DFT results

crystal, symmetry, case, theory, result
Ta6Mo (10-11), R-3, film thickness 8.2 Å, hybrid DFT (HSE06), "near-Fermi-level density of states (DOS, window half-width ≈ 0.2 eV) 0.831 states/eV per atom"
FeAl, Imma, "(010) surface, 8.0 Å film", hybrid DFT (HSE06), electron work function 4.52 eV